[hybrid DFT (HSE06)] rhombohedral BaTa2As2O11 in R-3m, biaxially strained by +1.2% in the (11-20) plane: calculated band gap = 4.38 eV
[hybrid DFT (HSE06)] InVO4-V: calculated minimum vertical band gap = 3.037 eV